Formula & Space group & Case & Theory & Remark & Result \\
\hline
(V_N + 2F) defect near the interface of Al$_{2}$O$_{3}$ with the Al$_{0.25}$Ga$_{0.75}$N(0001) substrate & - & interface 1 (Al$_{2}$O$_{3}$ on Ga-polar Al$_{0.25}$Ga$_{0.75}$N(0001)), 1.5 Å into the Al$_{0.25}$Ga$_{0.75}$N & HISS & one site in one model; shallow levels aren't counted; includes a wider rearrangement of the stack & charge state with minimum formation energy at the Al$_{0.25}$Ga$_{0.75}$N VBM 1 e; charge state with the lowest formation energy for E$_{F}$ at the CBM of Al$_{0.25}$Ga$_{0.75}$N -1 e \\
wurtzite AlN co-doped with Ti on 8.33% of cation sites and C on 8.33% of anion sites & - & 0 GPa, one Al$_{44}$Ti$_{4}$C$_{4}$N$_{44}$ quasirandom supercell, lowest of the unconstrained ferroelectric switching paths found, 48 formula units & DFT-r2SCAN & not checked against measurements & switching barrier E$_{b}$ 80.9 meV per formula unit \\
adsorbed Ta(CH$_{3}$)$_{3}$Cl$_{2}$ on the aluminum-terminated (110) surface of Al$_{3}$Ta already bearing 7.2 CH$_{3}$ per square nanometer & - & periodic surface cell of 1.4 square nanometres & optB88-vdW//rev-vdW-DF2 & the same calculation in rev-vdW-DF2 missed its lab check on clean surfaces; the layer has a lower arrangement that the search missed; it binds differently on the clean surface & adsorption energy difference from the bare surface (positive if weaker) 0.17 eV \\
reaction AlH3(N(CH3)3)* → AlH3* + N(CH3)3* on Al/Ni-terminated NiAl(110) precovered with 2.4 dmap per nm² & - & 1.64 nm² cell, dmap: 1-dimethylamino-2-propoxide & optB88-vdW//rev-vdW-DF2 & the same calculation in rev-vdW-DF2 missed its lab check on clean surfaces' barriers; the layer has a lower arrangement that the search missed; the barrier may be far too high, as the path may not begin at the reactant's lowest pose & activation energy from the adsorbed reactant 0.98 eV \\
monoclinic zirconia & P2$_{1}$/c & Co incorporated on the Zr sublattice, charge +2, spin 5/2, about C1 symmetry, nucleus: O with 1 Co at 1.92 Å and 3 Zr at 2.21 to 2.40 Å, 1.92 Å from the atom with the most spin & r2SCAN on HSE06 geometries & a lower, rearranged state exists; the ground state is unsure; in a test radical the isotropic part was over 25% off the all-electron value & ¹⁷O isotropic hyperfine coupling constant -5.00 MHz; electron–nuclear dipolar coupling constant T for ¹⁷O (A∥ = A$_{iso}$ + 2T) 1.51 MHz \\
β-silicon nitride & P6$_{3}$/m & interstitial O next to interstitial O, M$_{tot}$ = 0 μ_B at q = 0, M$_{tot}$ = 1 μ_B at q = -1, metastable state at q = 0 & DFT-r2SCAN & such values missed their lab check & effective phonon energy ħΩ in charge state 0, along the 0/-1 configuration coordinate 45 meV; Franck–Condon shift d$_{FC}$ in charge state -1, from the geometry of charge state 0 1.07 eV; electron–phonon coupling strength (Huang–Rhys factor) in charge state -1, from the geometry of charge state 0 21; effective phonon energy ħΩ in charge state -1, along the 0/-1 configuration coordinate 45 meV; PL band width W(0 K) for electron capture by the 0 state 0.58 eV \\
amorphous Ga-Zn oxide (Ga:Zn = 1:1) & - & O atom (bonded to 2 Ga and 1 Zn; 3.37 Å from the defect) at interstitial H (charge +1; as a hydroxyl; nearest metals Zn at 2.3 Å, Ga at 2.6 Å, Ga at 2.6 Å, Zn at 2.6 Å and Zn at 2.7 Å) & HSE06 on r2SCAN geometries & such values missed their lab check; a learned potential made the glass & C_Q(¹⁷O) 4.71 MHz \\
WSe$_{2}$ (2H polytype, P63/mmc) containing 6.7×10²⁰ Te atoms per cm³ on 2.08% of its Se lattice sites & - & neutral dopants periodically arranged in the layered bulk, cell fixed to the undoped r2SCAN+rVV10 one, spin-orbit interaction omitted & LAK on r2SCAN+rVV10 geometries & not checked against measurements & VBM energy of the doped crystal relative to the pristine VBM, after alignment at the host cores 0.001 eV; band-unfolding weight of the VBM state 100 %; Te-projected weight of the valence-band edge 0.6 %; CBM shift upon doping, with host-core alignment -0.012 eV; Bloch spectral weight of the CB edge 99 %; atom-projected weight of Te at the conduction band edge E$_{C}$ 1.2 % \\
H-covered Si(111) with one H adsorbed on each first-layer Si atom & - & one impact of a neutral 25 eV Ar atom, incident at 0° to the surface normal, trajectory 1.72 Å from H (height 1.5 Å above the top) and 1.72 Å from a top-level Si, 0 K slab, snapshot at peak projectile force & RPBE on r2SCAN geometries & not checked against measurements; one trajectory, not a mean & potential energy referenced to the undisturbed surface and a distant projectile 17.02 eV \\
unsupported 6-cation-layer ZrO$_{2}$ (101) slab cleaved from the tetragonal P42/nmc phase & - & Nb substituting Zr (1) and N substituting O (1) per 45 Å² surface cell, in the second cation layer, bare, hkl referred to 3.6 × 3.6 × 5.2 Å & one-shot HSE06 on r2SCAN+rVV10 orbitals and geometries & the same calculation in r2SCAN+rVV10 missed its lab check & Nb segregation energy relative to the central layer of the film, negative for favorable segregation -0.181 eV per Nb \\
amorphous In-Zn oxide (In:Zn = 1:2) & - & Zn atom (bonded to 4 O; 3.68 Å from the defect) at an O vacancy holding two H (charge 0; as two H on metals; the missing O was bonded to 1 In and 3 Zn; nearest metals Zn at 1.8 Å, In at 1.8 Å, Zn at 2.2 Å, Zn at 2.7 Å and In at 3.2 Å) & LAK on r2SCAN geometries & such values missed their lab check; a learned potential made the glass & C_Q(⁶⁷Zn) -19.6 MHz \\
ferroelectric orthorhombic hafnium oxide & - & N incorporated on the O sublattice next to N incorporated on the O sublattice, charge -1, spin 1/2, on the O site with 3 Hf at a mean 2.10 Å and the O site with 4 Hf at a mean 2.18 Å, about C1 symmetry, nucleus: Hf with 2 N at 2.10 to 2.15 Å and 5 O at 2.12 to 2.21 Å, 2.1 Å from the atom with the most spin & DFT-HSE06 & this charge is never the stable one; the electron may be partly the host's own; the isotropic part lacks core polarization & principal component of A(¹⁷⁷Hf) with the smallest absolute value -29.1 MHz; principal component of A(¹⁷⁷Hf) with the second-largest magnitude -29.4 MHz; largest-magnitude principal value of the ¹⁷⁷Hf hyperfine tensor -30.4 MHz \\